Calculated properties

cubic ZnAl2Se4 (Fd-3m), (111) face, a half-occupied layer of Al termination above Se
functional: r²SCAN
occupied surface-state level above the bulk VBM: 1.29 eV
isotropic part of the surface stress tensor (positive for tension): -2.7 N/m

triclinic Cs2In2(Te4O10)(TeO3)2 (P-1), (11-1) face, O termination above O (out of CsO2), CsO (out of CsO2) and Te
functional: r²SCAN
occupied surface-state level above the bulk VBM: 0.12 eV
isotropic part of the surface stress tensor (positive for tension): 0.5 N/m